DFT results

4H-carborundum, point defect La_{C}, 4H phase, off-center La_C(h) in the -1 charge state / r2SCAN + T-matrix (remark: not checked against measurements; the defect's scattering is probably a little low; a charged defect's resonance can depend on the cell's size) / frequency of the lowest phonon-scattering resonance, sharp or broad, determined from scattering phase shifts: 3.4 THz
bixbyite diindium trioxide (#206), point defect Ni_{In}, indium site with S₆ site symmetry, charge -1, 2 unpaired electrons / PBEsol (partly with r2SCAN force constants) + T-matrix (remark: not checked against measurements; the defect's scattering is probably a little low; a charged defect's resonance can depend on the cell's size; leaves out scattering by the defect's spin or reorientation) / frequency of the lowest phonon-scattering resonance, sharp or broad, determined from scattering phase shifts: 4.6 THz
β-trisilicon tetranitride, point defect Pb_{Si}, neutral charge state / PBEsol (partly with r2SCAN force constants) + T-matrix (remark: not checked against measurements; this method makes the pure crystal's conductivity far too high) / frequency of the lowest phonon-scattering resonance, sharp or broad, determined from scattering phase shifts: 2.4 THz
elemental silicon, point defect Zn_{Si}, net charge -2 e / r2SCAN + T-matrix (remark: not checked against measurements) / frequency of the lowest phonon-scattering resonance, sharp or broad, determined from scattering phase shifts: 3.1 THz